Simulation summary

Q: What does optB88-vdW//rev-vdW-DF2 give for AlHI₂(ads) → AlHI(ads) + I(ads) on the Cu(111) surface (remark: the same calculation in rev-vdW-DF2 missed its lab check)?
A: The barrier height from the adsorbed reactant to the transition state is 0.07 eV and the apparent activation energy relative to the gas-phase reactant is -2.09 eV.